Simulation summary

We ran HSE06 on r²SCAN geometries on a Zn atom (bonded to 4 O; 2.38 Å from the defect) at interstitial H (charge -1; as a hydroxyl; nearest metals Zn at 2.4 Å, Zn at 2.4 Å, Zn at 2.4 Å, Zn at 2.9 Å and Zn at 3.0 Å) in InGaZnO4 in the amorphous state (remark: such values missed their lab check; a learned potential made the glass; metals trap two of the electrons, and in HSE06 such forms are almost never as stable as charge +1; includes a lasting rearrangement of the glass) and found that its quadrupole coupling C_Q of ⁶⁷Zn is -26.9 MHz.